Simulation summary

Ti2Rh (I4/mmm); DFT (r2SCAN); root mean square Fermi velocity 4.79 10⁵ m/s
Ti₄InN₃ (P6̄m2, #187); DFT (r2SCAN); root mean square Fermi velocity 2.46 10⁵ m/s
W₃CsO₉ (P6/mmm, #191); DFT (r2SCAN); root mean square Fermi velocity 8.00 10⁵ m/s
Ba₃RaN (Cmcm, #63); DFT (r2SCAN); root mean square Fermi velocity 2.28 10⁵ m/s
NbCoSi (Pnma); DFT (r2SCAN); root mean square Fermi velocity 2.26 10⁵ m/s
GaFe₃C (R3̄m, #166); DFT (r2SCAN); root mean square Fermi velocity 1.71 10⁵ m/s; difference in squared plasma frequency (majority spin minus minority spin) 0.0 eV²
Mn3RuN (Pm-3m); DFT (r2SCAN); root mean square Fermi velocity 2.72 10⁵ m/s
Ru₄Ni₁₆Ti₃P₆ (I4mm, #107); DFT (r2SCAN); root mean square Fermi velocity 1.18 10⁵ m/s
β-gold monoselenide; DFT (r2SCAN); root mean square Fermi velocity 4.15 10⁵ m/s; ratio of the largest to the intermediate plasma frequency (r2SCAN) 1.1
gamma′-trinickel aluminide; DFT (r2SCAN); root mean square Fermi velocity 4.17 10⁵ m/s; difference in squared plasma frequency (majority spin minus minority spin) 0.8 eV²
AlTa (P4/mmm, #123); DFT (r2SCAN); root mean square Fermi velocity 7.14 10⁵ m/s
Cd₄Rh₃La₂O₂ (I4/mmm, #139); DFT (r2SCAN); root mean square Fermi velocity 3.27 10⁵ m/s; intermediate-to-minimum plasma frequency ratio 2.6
Mo₂VB₄ (Immm, #71); DFT (r2SCAN); root mean square Fermi velocity 5.64 10⁵ m/s
AlB2-type Ga₂Ca; DFT (r2SCAN); root mean square Fermi velocity 6.14 10⁵ m/s; intermediate-to-minimum plasma frequency ratio 1.1
trinickel phosphide (R3, #146); DFT (r2SCAN); root mean square Fermi velocity 2.05 10⁵ m/s
triiron nitride (C222₁, #20); DFT (r2SCAN); root mean square Fermi velocity 2.27 10⁵ m/s; difference in squared plasma frequency (majority spin minus minority spin) 0.0 eV²
Ir₂Y₅ (C2/c, #15); DFT (r2SCAN); root mean square Fermi velocity 1.88 10⁵ m/s
CuNb₄Ge₃ (I4/mcm, #140); DFT (r2SCAN); root mean square Fermi velocity 3.20 10⁵ m/s
L12 CuNi₃; DFT (r2SCAN); root mean square Fermi velocity 4.62 10⁵ m/s; difference in squared plasma frequency (majority spin minus minority spin) 13.7 eV²
FeScSb (F4̄3m, #216); DFT (r2SCAN); root mean square Fermi velocity 3.06 10⁵ m/s; difference in squared plasma frequency (majority spin minus minority spin) 0.0 eV²
CsRuCuAs2 (I-4m2); DFT (r2SCAN); root mean square Fermi velocity 5.38 10⁵ m/s; intermediate-to-minimum plasma frequency ratio 7.1
Ca2Hg (Pnma); DFT (r2SCAN); root mean square Fermi velocity 3.54 10⁵ m/s; anisotropy ratio of the plasma frequency (max/min) 1.79
Rh₄Co₂Nb₃B₆ (P1, #1); DFT (r2SCAN); root mean square Fermi velocity 1.83 10⁵ m/s
Ta₂TiSe₆ (P3̄1m, #162); DFT (r2SCAN); root mean square Fermi velocity 5.31 10⁵ m/s; in-plane ⟨ωp⟩ (r2SCAN) 4.61 eV